{"compound": "BeZn2", "space_group": "I4/mmm, tetragonal", "method": "PET-OMat-S (machine-learned potential)", "G_H [GPa]": 13.59, "polycrystalline Young's modulus (Hill) [GPa]": 38.69, "elastic tensor component C11 [GPa]": 115.2, "elastic tensor component C12 [GPa]": 75.77, "elastic tensor component C13 [GPa]": 58.90, "elastic tensor component C33 [GPa]": 137.9}
{"compound": "Ba2AlGa3O8", "space_group": "P1, triclinic", "method": "DFT (r2SCAN)", "G_H [GPa]": 36.61, "polycrystalline Young's modulus (Hill) [GPa]": 95.28, "highest Gamma-point phonon wavenumber of the calculated cell [cm-1]": 850.9, "ν (Hill average)": 0.301, "longitudinal acoustic velocity (polycrystalline average) [km s⁻¹]": 5.154, "transverse elastic wave velocity in the polycrystal [km s⁻¹]": 2.748}
{"compound": "magnesium metasilicate", "space_group": "P2_1/m, monoclinic", "method": "DFT-LDA", "G_H [GPa]": 43.23, "polycrystalline Young's modulus (Hill) [GPa]": 107.8, "ν (Hill average)": 0.247, "expt.": "MgSiO3 (orthorhombic): Poisson's ratio = 0.216 (single crystal, 298 K, Hill average from single-crystal elastic constants, Brillouin scattering); MgSiO3 (perovskite): shear modulus = 175 GPa (aggregate average, Brillouin spectroscopy); MgSiO3 (phase not stated): Young's modulus = 90 GPa (ceramic)"}
{"compound": "CaCdPH", "space_group": "P6_3mc, hexagonal", "method": "SevenNet-0 (machine-learned potential)", "G_H [GPa]": 23.43, "polycrystalline Young's modulus (Hill) [GPa]": 61.03, "elastic tensor component C11 [GPa]": 88.12, "elastic tensor component C12 [GPa]": 34.76, "elastic tensor component C13 [GPa]": 37.84, "elastic tensor component C33 [GPa]": 68.40}
{"compound": "V3MoW", "space_group": "Cmcm, orthorhombic", "method": "PET-OMAD-S (machine-learned potential)", "G_H [GPa]": 42.72, "polycrystalline Young's modulus (Hill) [GPa]": 120.0, "highest Gamma-point phonon wavenumber of the calculated cell [cm-1]": 280.6, "excess enthalpy over a mechanical mixture of I4/mmm V3W2 and I4/mmm V3Mo2 [meV atom⁻¹]": 1.364, "ν (Hill average)": 0.405, "longitudinal acoustic velocity (polycrystalline average) [km s⁻¹]": 5.078}
{"compound": "In4GaAs3Sb2", "space_group": "R3m, rhombohedral", "method": "SOGGA", "G_H [GPa]": 22.35, "polycrystalline Young's modulus (Hill) [GPa]": 58.65, "elastic tensor component C11 [GPa]": 82.92, "elastic tensor component C12 [GPa]": 38.57, "elastic tensor component C13 [GPa]": 31.57, "elastic tensor component C33 [GPa]": 98.55}
{"compound": "CoNi3V2Si6", "space_group": "Fmm2, orthorhombic", "method": "PET-OMat-S (machine-learned potential)", "G_H [GPa]": 71.88, "polycrystalline Young's modulus (Hill) [GPa]": 187.2, "highest Gamma-point phonon wavenumber of the calculated cell [cm-1]": 385.7, "excess enthalpy over a mechanical mixture of P-4m2 Co2VSi3 and P-4m2 Ni2VSi3 [meV atom⁻¹]": -15.34, "ν (Hill average)": 0.302, "longitudinal acoustic velocity (polycrystalline average) [km s⁻¹]": 6.963}
{"compound": "SnSi7Ge2", "space_group": "Cm, monoclinic", "method": "PET-OMAD-S (machine-learned potential)", "G_H [GPa]": 42.29, "polycrystalline Young's modulus (Hill) [GPa]": 107.1, "highest Gamma-point phonon wavenumber of the calculated cell [cm-1]": 477.7, "excess enthalpy over a mechanical mixture of Imm2 SnGe9 and Imm2 SnSi9 [meV atom⁻¹]": 8.751, "ν (Hill average)": 0.266, "empirically estimated Vickers hardness [GPa]": 6.386}
{"compound": "PtBr3I", "space_group": "C2/m, monoclinic", "method": "PET-OMAD-S+D3(BJ) (machine-learned potential)", "G_H [GPa]": 17.79, "polycrystalline Young's modulus (Hill) [GPa]": 45.80, "highest Gamma-point phonon wavenumber of the calculated cell [cm-1]": 221.8, "ν (Hill average)": 0.287}
{"compound": "RbKSe", "space_group": "F-43m, cubic", "method": "DFT-LDA", "G_H [GPa]": 7.75, "polycrystalline Young's modulus (Hill) [GPa]": 20.55, "elastic tensor component C11 [GPa]": 31.65, "elastic tensor component C12 [GPa]": 13.61, "elastic tensor component C44 [GPa]": 7.00}
{"compound": "Y2MgAl", "space_group": "P4/mmm, tetragonal", "method": "PET-OMAD-S (machine-learned potential)", "G_H [GPa]": 25.29, "polycrystalline Young's modulus (Hill) [GPa]": 64.91, "elastic tensor component C11 [GPa]": 65.66, "elastic tensor component C12 [GPa]": 40.07, "elastic tensor component C13 [GPa]": 45.12, "elastic tensor component C33 [GPa]": 57.62}
{"compound": "LiAg3HfSe4", "space_group": "P-43m, cubic", "method": "SevenNet-l3i5+D3(BJ) (machine-learned potential)", "G_H [GPa]": 10.16, "polycrystalline Young's modulus (Hill) [GPa]": 27.58, "elastic tensor component C11 [GPa]": 50.04, "elastic tensor component C12 [GPa]": 23.36, "elastic tensor component C44 [GPa]": 8.46, "ν (Hill average)": 0.357}
{"compound": "Sr2ScNbO6", "space_group": "Fm-3m, cubic", "method": "DFT (PBEsol)", "G_H [GPa]": 97.08, "polycrystalline Young's modulus (Hill) [GPa]": 243.2, "elastic tensor component C11 [GPa]": 328.4, "elastic tensor component C12 [GPa]": 81.53, "elastic tensor component C44 [GPa]": 82.61}
{"compound": "MgAg2SiSe2S2", "space_group": "Pc, monoclinic", "method": "PET-OMAD-S (machine-learned potential)", "G_H [GPa]": 15.41, "polycrystalline Young's modulus (Hill) [GPa]": 42.13, "highest Gamma-point phonon wavenumber of the calculated cell [cm-1]": 503.1, "excess enthalpy over a mechanical mixture of Pmn21 MgAg2SiSe4 and Pmn21 MgAg2SiS4 [meV atom⁻¹]": 3.196, "ν (Hill average)": 0.367, "longitudinal acoustic velocity (polycrystalline average) [km s⁻¹]": 4.033}
{"compound": "LiZrRhSn", "space_group": "F-43m, cubic", "method": "BEEF-vdW", "G_H [GPa]": 63.98, "polycrystalline Young's modulus (Hill) [GPa]": 163.3, "elastic tensor component C11 [GPa]": 177.1, "elastic tensor component C12 [GPa]": 94.29, "elastic tensor component C44 [GPa]": 85.63}
{"compound": "CuBS2", "space_group": "P2_1, monoclinic", "method": "PET-OMAD-S (machine-learned potential)", "G_H [GPa]": 40.13, "polycrystalline Young's modulus (Hill) [GPa]": 101.2, "ν (Hill average)": 0.260, "longitudinal acoustic velocity (polycrystalline average) [km s⁻¹]": 5.706, "transverse elastic wave velocity in the polycrystal [km s⁻¹]": 3.248, "Debye temperature Θ_D from the average sound velocity [K]": 434.8}
{"compound": "Ni2PtCo", "space_group": "P4/mmm, tetragonal", "method": "MACE-MPA-0 (machine-learned potential)", "G_H [GPa]": 104.9, "polycrystalline Young's modulus (Hill) [GPa]": 270.2, "elastic tensor component C11 [GPa]": 307.0, "elastic tensor component C12 [GPa]": 165.6, "elastic tensor component C13 [GPa]": 162.5, "elastic tensor component C33 [GPa]": 317.8}
{"compound": "GaAlAsSb", "space_group": "P3m1, trigonal", "method": "PET-OMAD-S (machine-learned potential)", "G_H [GPa]": 29.86, "polycrystalline Young's modulus (Hill) [GPa]": 75.96, "elastic tensor component C11 [GPa]": 97.20, "elastic tensor component C12 [GPa]": 38.43, "elastic tensor component C13 [GPa]": 28.11, "elastic tensor component C33 [GPa]": 115.9}
{"compound": "W3Si2Ge4", "space_group": "C2, monoclinic", "method": "DFT (PBEsol)", "G_H [GPa]": 121.0, "polycrystalline Young's modulus (Hill) [GPa]": 302.8, "highest Gamma-point phonon wavenumber of the calculated cell [cm-1]": 359.6, "excess enthalpy over a mechanical mixture of P6222 WSi2 and P6222 WGe2 [meV atom⁻¹]": 25.15, "ν (Hill average)": 0.251, "longitudinal acoustic velocity (polycrystalline average) [km s⁻¹]": 5.620}
{"compound": "InAl4P5", "space_group": "I-4", "method": "PET-OMAD-S (machine-learned potential)", "G_H [GPa]": 38.94, "polycrystalline Young's modulus (Hill) [GPa]": 100.4, "elastic tensor component C11 [GPa]": 122.6, "elastic tensor component C12 [GPa]": 52.72, "elastic tensor component C13 [GPa]": 61.99, "elastic tensor component C33 [GPa]": 113.8}
{"compound": "ScRuCo2C", "space_group": "P4/mmm", "method": "PET-OMat-S (machine-learned potential)", "G_H [GPa]": 109.4, "polycrystalline Young's modulus (Hill) [GPa]": 278.6, "elastic tensor component C11 [GPa]": 345.9, "elastic tensor component C12 [GPa]": 127.0, "elastic tensor component C13 [GPa]": 115.4, "elastic tensor component C33 [GPa]": 449.9}
{"compound": "Pt4S3O", "space_group": "I-42m, tetragonal", "method": "PET-OMAD-S (machine-learned potential)", "G_H [GPa]": 33.23, "polycrystalline Young's modulus (Hill) [GPa]": 92.41, "highest Gamma-point phonon wavenumber of the calculated cell [cm-1]": 504.6, "excess enthalpy over a mechanical mixture of P42/mmc PtS and P42/mmc PtO [meV atom⁻¹]": 18.96, "ν (Hill average)": 0.391}
{"compound": "Ti2RhN", "space_group": "R-3m", "method": "PET-OMat-S (machine-learned potential)", "G_H [GPa]": 92.44, "polycrystalline Young's modulus (Hill) [GPa]": 240.8, "elastic tensor component C11 [GPa]": 366.7, "elastic tensor component C12 [GPa]": 111.2, "elastic tensor component C13 [GPa]": 110.6, "elastic tensor component C33 [GPa]": 439.7}
{"compound": "CaAg2In", "space_group": "P4/mmm, tetragonal", "method": "PET-OMAD-S (machine-learned potential)", "G_H [GPa]": 20.88, "polycrystalline Young's modulus (Hill) [GPa]": 55.67, "elastic tensor component C11 [GPa]": 83.17, "elastic tensor component C12 [GPa]": 36.95, "elastic tensor component C13 [GPa]": 47.77, "elastic tensor component C33 [GPa]": 69.21}
{"compound": "Al8PAs5Sb2", "space_group": "R3m, rhombohedral", "method": "PET-OMAD-S+D3(BJ) (machine-learned potential)", "G_H [GPa]": 33.14, "polycrystalline Young's modulus (Hill) [GPa]": 85.55, "elastic tensor component C11 [GPa]": 116.5, "elastic tensor component C12 [GPa]": 46.03, "elastic tensor component C13 [GPa]": 38.89, "elastic tensor component C33 [GPa]": 132.4}
{"compound": "Li2InGaSe4", "space_group": "I-42m, tetragonal", "method": "SevenNet-l3i5 (machine-learned potential)", "G_H [GPa]": 13.87, "polycrystalline Young's modulus (Hill) [GPa]": 36.46, "elastic tensor component C11 [GPa]": 45.01, "elastic tensor component C12 [GPa]": 31.92, "elastic tensor component C13 [GPa]": 23.76, "elastic tensor component C33 [GPa]": 45.86}
{"compound": "InGaSe2", "space_group": "P-1, triclinic", "method": "SevenNet-0 (machine-learned potential)", "G_H [GPa]": 7.29, "polycrystalline Young's modulus (Hill) [GPa]": 18.59, "highest Gamma-point phonon wavenumber of the calculated cell [cm-1]": 258.2, "ν (Hill average)": 0.274, "longitudinal acoustic velocity (polycrystalline average) [km s⁻¹]": 2.194, "transverse elastic wave velocity in the polycrystal [km s⁻¹]": 1.224}
{"compound": "KN3", "space_group": "R-3m", "method": "PET-OMat-S+D3(BJ) (machine-learned potential)", "G_H [GPa]": 2.84, "polycrystalline Young's modulus (Hill) [GPa]": 8.12, "elastic tensor component C11 [GPa]": 23.09, "elastic tensor component C12 [GPa]": 10.50, "elastic tensor component C13 [GPa]": 17.53, "elastic tensor component C33 [GPa]": 48.61}
{"compound": "Ba2MgO3", "space_group": "P-3m1, trigonal", "method": "PBEsol+D3(BJ)", "remark": "doubtful: the cell is unstable against strain in DFT", "G_H [GPa]": 28.25, "polycrystalline Young's modulus (Hill) [GPa]": 77.07, "elastic tensor component C11 [GPa]": 111.2, "elastic tensor component C12 [GPa]": 90.00, "elastic tensor component C13 [GPa]": 68.15, "elastic tensor component C33 [GPa]": 185.1}
{"compound": "silver(II) sulfate", "space_group": "I-4, tetragonal", "method": "MACE-MPA-0 (machine-learned potential)", "remark": "doubtful: it relaxed to a cell whose proportions differ from the given one's by over 8%", "G_H [GPa]": 11.60, "polycrystalline Young's modulus (Hill) [GPa]": 28.05, "elastic tensor component C11 [GPa]": 51.66, "elastic tensor component C12 [GPa]": -4.44, "elastic tensor component C13 [GPa]": 12.42, "elastic tensor component C33 [GPa]": 14.94}
{"compound": "chalcopyrite AuInTe2", "method": "MACE-MPA-0 (machine-learned potential)", "G_H [GPa]": 10.99, "polycrystalline Young's modulus (Hill) [GPa]": 30.39, "elastic tensor component C11 [GPa]": 52.23, "elastic tensor component C12 [GPa]": 38.22, "elastic tensor component C13 [GPa]": 39.22, "elastic tensor component C33 [GPa]": 50.98}
{"compound": "TaMo7", "space_group": "Im-3m, cubic", "method": "MACE-MPA-0 (machine-learned potential)", "G_H [GPa]": 108.6, "polycrystalline Young's modulus (Hill) [GPa]": 291.1, "elastic tensor component C11 [GPa]": 519.2, "elastic tensor component C12 [GPa]": 195.8, "elastic tensor component C44 [GPa]": 82.79, "ν (Hill average)": 0.340}